Simulation summary

Pt3Fe in P4/mmm, Mn substituting for Pt (site 1 of 2), 1 in 24
functional: GGA-PBE
electronic DOS in a window of about ±0.4 eV centered on the Fermi energy: 0.936 states/eV per atom
spin polarization near EF: 3.21 %
net spin magnetisation per cell: 4.406 μB
maximum local spin moment: 3.566 μB

monoclinic ordered W₀.₇₅Mo₀.₂₅Ge₀.₂₅Si₁.₇₅ in #6
functional: WC
electronic DOS in a window of about ±0.4 eV centered on the Fermi energy: 0.141 states/eV per atom

Ba2TiNbO6 in Fm-3m
functional: MACE-MPA-0 (machine-learned potential)
θD from the mean sound velocity: 520.1 K

In2GaSb3 in P3m1, (11-20) surface, 9.0 Å film
functional: PET-OMat-S (machine-learned potential)
surface formation energy: 0.35 J/m2

MgScGaO4 in R3m, Ti substituting for Ga, 1 in 4
functional: LDA
remark: doubtful: the moment doesn't fit the electron count, so bands are partly filled on this k-mesh
net spin magnetisation per cell: 0.874 μB
maximum local spin moment: 0.573 μB

hexagonal SnMn₃(0001) slab in #194, 8.6 Å film
functional: GGA-PBE
magnetic moment: 1.76 μB/atom

θ-Al2Cu in I4/mcm
functional: r²SCAN
electronic DOS in a window of about ±0.4 eV centered on the Fermi energy: 0.319 states/eV per atom

alpha-cristobalite germanium(IV) oxide(001) slab in #92, 7.3 Å film
functional: HSE03
CBM depth below vacuum: 5.81 eV

rhombohedral Si₂CGe in #160, B dopant on a C site, 1 in 16
functional: PET-MAD-S 1.6 (machine-learned potential)
substitution energy: -1.12 eV

Hf2ZrTiS8, neutral S vacancy (next to 2 Hf and 1 Ti) in a sheet, 36-atom cell, from the pure elements
functional: GGA-PBEsol
remark: doubtful
defect formation energy: 2.59 eV

cubic aluminium nitride(110) slab in #216, 15.5 Å film
functional: BLYP
CBM depth below vacuum: 2.32 eV
experiment: AlN (phase not stated): electron affinity = 1.9 eV (clean surface, approximate)

tetragonal tantalum monophosphide(110) slab in #109, 5.9 Å film
functional: GGA-PBEsol
surface formation energy: 2.61 J/m2

skippenite (Bi₂Se₂Te), two-dimensional crystal, 1 layer
functional: PBE+D3(BJ)
E_f: -0.23 eV/atom

K4CdAs2 in R-3m, Ca substituting for K (10-fold site), 1 in 16
functional: GGA-PBEsol
substitution energy: -0.19 eV

rhombohedral TlLuAsCl in #160, two-dimensional crystal, 1 layer
functional: PBE+D3(BJ)
remark: doubtful
CBM depth below vacuum: 3.21 eV

orthorhombic Sn₂In₂Au in #42
functional: PET-OMAD-S (machine-learned potential)
remark: doubtful; without LO-TO splitting
highest phonon wavenumber at q = 0 (without LO–TO splitting): 116 cm-1

Na3As-type trisodium antimonide
functional: HSE06@PBE
calculated lowest direct band-gap energy E_dir: 0.962 eV
experiment: band gap = 1.1 eV (hexagonal, Na3As type, n-type)

monoclinic ordered BiOI₀.₂₅Br₀.₇₅ in #6
functional: GGA-PBEsol
bulk modulus K: 35 GPa

tetragonal Pb₃S₂Se(110) slab in #139, 9.1 Å film
functional: GGA-PBE
CBM depth below vacuum: 3.62 eV

rutile (titanium(IV) oxide), (100)-oriented surface, 6.9 Å film
functional: GGA-PBE
calculated bandgap energy: 2.20 eV
experiment: bulk TiO2 (rutile, P42/mnm): band gap = 3.0 eV (direct)

GeBiSbTe4, Si substituting for Sb in a sheet, 1 in 4
functional: SevenNet-l3i5 (machine-learned potential)
substitution energy: 0.69 eV

In3TeSeS in Cm, sheet, 2 layers
functional: HSE
calculated bandgap energy: 1.62 eV

trigonal AgCs₅Se₃ in #157
functional: HSEsol
calculated widest gap in the density of states around EF: 1.683 eV
calculated ε(lowest unoccupied) − ε(highest occupied): 1.683 eV

HfSnS4 in P21, (100) surface, 18.6 Å film
functional: RPBE
VBM depth below vacuum: 6.30 eV